{"compound": "Ca2Pd2Si", "space_group": "Fdd2", "system": "(010) surface, ending in half a plane of Si over Ca", "method": "r²SCAN", "isotropic surface stress f (tensile positive) [N/m]": 1.1}
{"compound": "monoclinic scandium oxide fluoride", "system": "(11-1) surface plane, top layer F, then O", "method": "r²SCAN", "surface energy per unit area [J/m²]": 0.91}